According to GGA-PBEsol, a neutral aluminum monovacancy (V$_{\mathrm{Al}}$) in wurtzite aluminum phosphide (P6$_{3}$mc) (48-atom supercell) has an average nearest-neighbor outward relaxation at the defect site of -0.118 Å and a max. displacement of host atoms of 0.133 Å.

According to r²SCAN, bromine incorporated on the tellurium sublattice (Br$_{\mathrm{Te}}$) (next to 1 Cd and 3 Hg) in Cd$_{2}$HgSTe$_{2}$ (P3m1) (1 in every 8 substituted) has a calculated largest energy gap near the Fermi level of 0.378 eV and a calculated gap between the highest occupied and lowest unoccupied levels of 0.000 eV.

At the LDA level, cupric oxide (P6$_{3}$mc) shows a length of lattice vector a of 3.040 Å, a lattice parameter c of 5.313 Å, a theoretical density of 6.211 g/cm^3, a mean nearest-neighbor separation of 1.877 Å and a minimum nearest-neighbour distance of 1.877 Å. In the lab, CuO (tenorite, C2/c) shows a density of 6.5 g/cm³ (mineral specific gravity).

At the GGA-PBEsol level, the (110) surface of Si$_{2}$CGe (Pmn2$_{1}$) (d$_{slab}$ = 9.2 Å) shows a N(E) within ~0.2 eV of E$_{F}$ of 0.235 states/eV per atom.

At the PET-MAD-S 1.6 (machine-learned potential) level, a neutral silver monovacancy (V$_{\mathrm{Ag}}$) in RbAgF$_{3}$ (Pm$\bar{3}$m) (35-atom supercell, elemental reference states) shows an E$_{f}$ of 2.04 eV.

At the GGA-PBEsol level, calcium incorporated on the potassium sublattice (Ca$_{\mathrm{K}}$) in KCoO$_{2}$ (Cmme) (1 in every 8 substituted) (remark: doubtful) shows a calculated largest energy gap near the Fermi level of 0.284 eV and a calculated gap between the highest occupied and lowest unoccupied levels of 0.000 eV.

According to PBEsol+D3(BJ), the Cd3SSeTe (11-20) surface (P3m1) (t_film = 8.8 Å) has an ionization energy of 5.64 eV.

At the GGA-PBEsol level, a thin (100)-oriented layer of ordered AlP$_{0.6}$As$_{0.4}$ (parent-cubic {110} orientation, thickness of about 8 Å, with replacement of the outermost arsenic by antimony) shows an electron affinity of 4.27 eV.

At the PET-OMAD-S+D3(BJ) (machine-learned potential) level, InGaAlAs$_{3}$ (Imm2) shows a volume of 23.8 A^3/atom.

According to PBE+D3(BJ), a 2D form of Janus PtSSe (P3m1) (N = 2 layers) (remark: doubtful) has an ionization energy of 4.62 eV.

At the GGA-PBE level, the (101) surface of Y$_{2}$BiO$_{2}$ (I4/mmm) (d$_{slab}$ = 11.1 Å) (remark: doubtful: it includes the strain energy of another functional's geometry) shows a surface energy γ of 0.86 J m⁻².

According to GGA-PBE, CdMgZn$_{3}$O$_{5}$ (Cm) has an orientationally averaged effective hole mass (harmonic average) of 0.506 m_0 and an E$_{mix}$ (ref. CdZn$_{4}$O$_{5}$ and CdMg$_{4}$O$_{5}$, both Cm) of -3.982 meV/atom.